compound, symmetry, case, measured, functional, remark, result
Ca2InAl2Si3O12F, #11, -, -, r²SCAN, -, atomic volume 11.3 Å^3/atom
SrB6O4N4, #15, -, -, HSE, -, calculated bandgap 6.06 eV
thallium nickel indium oxide Tl3Ni4InO14, #166, "(0001) surface, spin polarisation off", -, r2SCAN+U, may be polar, surface energy per unit area 1.36 J/m²
B6TeO12, #58, (011) surface, -, r²SCAN, may be polar, surface energy per unit area 0.77 J/m²
CuBe18BSe20, P2, -, -, HSE, -, calculated bandgap 1.84 eV
Ir3Si2, P-3m1, -, -, r2SCAN with the coupling to phonons, -, Sommerfeld constant γ from r2SCAN 2.68 mJ/(mol K²)
TiRhPt6BeSi, #44, (001) surface, -, r²SCAN, -, surface energy per unit area 1.82 J/m²
tungsten palladium selenide W5Pd4Se, #123, -, -, r²SCAN, -, ρ_calc 15.13 g/cm3; energy above the lowest-energy combination of other phases 181 meV/atom; cohesive energy (E_coh) 5.84 eV per atom; electronic DOS g(E_F) 0.52 per eV per atom
wurtzite InSb, -, -, -, r2SCAN with spin-orbit coupling, -, "signed inversion gap at the r2SCAN level (positive if normal, negative if inverted) -0.18 eV"
aluminum nitride AlN, #58, -, "AlN (hexagonal, P63mc): formation enthalpy = -318.6 kJ/mol, or -1.651 eV/atom", r²SCAN, -, formation enthalpy -1.61 eV per atom
GdNiO2, C2/m, -, -, "r2SCAN+DMFT at 600 K with no U on the anions, paramagnetic, at long wavelengths", -, long-wavelength refractive index from DMFT 2.11
platinum tungsten oxide Pt3WO6, #148, -, -, r²SCAN, -, modulus of rigidity 98 GPa; Young's modulus 258 GPa